Calculated properties

| Crystal | Symmetry | Case | Method | Remark | Result |
|---|---|---|---|---|---|
| O3 on clean NiSi(010) (Pnma setting, b the shortest axis) | - | undissociated, 0.89 molecules/nm² | r2SCAN+rVV10 | the thin slab distorts; the surface is metastable, as it has a lower form; at best metastable, as a reacted form is lower in r2SCAN+rVV10 | adsorbate net charge from Bader analysis -1.72 e; change in surface work function due to the adsorbate 0.42 eV |
| Al:HfO2, monoclinic P21/c, with Al on 6.25% of cation sites, compensating V_O on 1.56% and uncompensated V_O on 3.12% of O sites | - | zero stress, one Hf30Al2O61 special quasirandom structure (SQS) | r2SCAN+rVV10 | not checked against measurements | bulk modulus K (VRH) 190 GPa; Hill-averaged shear modulus 94 GPa |
| pristine platinum (111) surface | - | one impact of a neutral 6.8 eV Xe atom, incidence angle 45° from the surface normal, impact parameters 1.08 and 1.87 Å to two top-layer Pt atoms, slab at 0 K, depth measured from the topmost host atom, positive inward | r2SCAN molecular dynamics | one trajectory, not a mean | potential energy gained by the system at time 1.3 fs -0.07 eV; potential energy gained by the system at time 24 fs -0.11 eV; potential energy gained by the system at time 44.4 fs -0.11 eV; potential energy gained by the system at time 64.8 fs 0.02 eV; potential energy gained by the system at time 85.7 fs 0.65 eV; potential energy gained by the system at time 108.3 fs 1.85 eV |
| dissociative ionization of gaseous Al(NH2)3 to Al(NH2)2⁺ + NH2 + 2e⁻ by electron impact | - | - | B2GP-PLYP-D3(BJ)//ωB97X-D3(BJ) | not checked against measurements | minimum energy thermochemically required for the reaction at 0 K 11.16 eV |
| α-quartz silicon dioxide | - | B_Si, charge -1, C2 symmetry, local vibrational mode: the 2nd highest of 2, in a phonon gap | DFT-r2SCAN | may lie within the host's longitudinal optical band | mode kinetic energy fraction on the defect B 0.66; fractional contribution to the mode's kinetic energy from the larger contributor of 2 oxygen atoms 1.47 Å from the defect's boron 0.04; fractional contribution to the mode's kinetic energy from the smaller contributor of 2 oxygen atoms 1.47 Å from the defect's boron 0.04; normalised kinetic energy distribution (KED) weight of the Si atom contributing more to the mode out of 2 nearby 0.03; modal KE fraction (nearby Si, lower value of 2) 0.03; fractional contribution to the mode's kinetic energy from the larger contributor of 2 oxygen atoms 1.48 Å from the defect's boron 0.02 |
| gas-phase reaction SiH3(NEt2) + NH3 → SiH2(NH2)(NEt2) + H2 | - | - | ωB97M-V//PBE0-D3(BJ) | - | enthalpy of reaction at 298 K -55.9 kJ/mol; reaction Gibbs free energy at 298 K and 1 bar -46 kJ/mol; reaction Gibbs free energy at 500 K and 1 bar -40 kJ/mol; reaction Gibbs free energy at 700 K and 1 bar -35 kJ/mol |
| previously adsorbate-free (100) face of MgO loaded with 0.7 HCl per square nanometer | - | 1.41 nm² surface cell | r2SCAN+rVV10 | - | mean net atomic charge (Bader) before modification, surface O that gains 1 added H neighbors -1.74 e; ⟨q_Bader⟩ after modification, surface O coordinated by 1 added H -1.57 e; mean O–Mg back-bond length before modification, for back bonds that stay intact, surface O bonded to 1 of the added H 2.103 Å; mean O–Mg back-bond length after modification, intact back bonds of surface O bonded to 1 added H 2.212 Å |
| CH3N(C)CH2C* dissociation to CH3N(C)CHC* + H* at the (111) surface of nickel | - | - | RPBE//rev-vdW-DF2 | not checked against measurements | surface reaction energy ΔE, each adsorbate in its own cell 0.07 eV |
| amorphous SiN:H containing 20 at.% hydrogen (modeled as Si44N62H26) | - | reaction Si-N + NH3 → Si-NH2 + H-N of one molecule with one Si-N bond, one typical bond, r = 1.75 Å, θ(Si–N–Si) = 116°/125° to it, nearest neighbors of attacked Si: 4 N, of leaving N: 3 Si | r2SCAN+rVV10 | the glass is a bond-switching model; the attacked bond doesn't fully break | zero-point energy correction to the transition-state energy relative to the free gas and the empty glass 0.01 eV; zero-point energy correction to the reaction energy (relative to the free gas and the empty glass) 0.14 eV |
| titanium monocarbide (TiC) | Fm-3m, No. 225 | (110) cleavage, cleaved between atomic layers 1.53 Å apart, each surface terminated by both Ti and C | r2SCAN+rVV10 on r2SCAN geometries | not checked against measurements | work of cleavage into two relaxed (1×1) surfaces 8.41 J/m²; unrelaxed work of separation (both surfaces combined) 9.07 J/m²; ideal cleavage strength (rigid separation, estimated at the opening where the r2SCAN stress peaks) 55.7 GPa |
| rock-salt GaN co-doped with 12.5 at.% Zn and 12.5 at.% Hf (cation basis) | - | zero stress, one Ga36Zn6Hf6N48 special quasirandom structure (SQS) | r2SCAN+rVV10 | - | average volume per cation 19.61 Å^3 |
| aqueous silicon oxynitride etch step in which water breaks the Si-O bond of the model cluster SiF3-OSi(NH2)3 with the help of H3PO4 | - | 3 additional explicit water molecules, 1 M etchant, associative mechanism | PBE0-D3(BJ)/SMD//B3LYP-D4 | this method missed its lab check; no saddle was found, so a constrained structure stands in for it | ΔG_TS1 relative to the sum of the isolated reactants (Si–O bond making, T = 25 °C) 1.1 kJ/mol |